Computed values

crystal & symmetry & case & functional & work function [eV] \\
\hline
VMo4Ge3 & I4/mcm & (101) surface, 6.5 Å film & PBEsol & 4.38 \\
(110)-oriented Hf$_{5}$Ru$_{4}$Co surface & P4/mmm & film 9.1 angstroms in thickness & HSE06 & 4.40 \\
(110)-oriented La$_{3}$Pd surface & Cmcm & film 11.0 angstroms in thickness & optB86b-vdW & 2.90 \\
CeRu2P2 & I4/mmm & (100) surface, 8.0 Å film & TASK & 3.49 \\
(100)-oriented CaNi$_{2}$In$_{2}$ surface & I4/mmm & film 4.3 angstroms in thickness & v2-sregTM & 3.59 \\
Mg4La2PtCu & Amm2 & (010) surface, 10.8 Å film & PBEsol & 3.29 \\
(010)-oriented BaAg$_{5}$Ga$_{2}$ surface & Immm & film 7.5 angstroms in thickness & r²SCAN & 3.53 \\
(11$\bar{2}$0)-oriented HfNbWC$_{3}$ surface & P3m1 & film 9.5 angstroms in thickness & PBEsol & 3.89 \\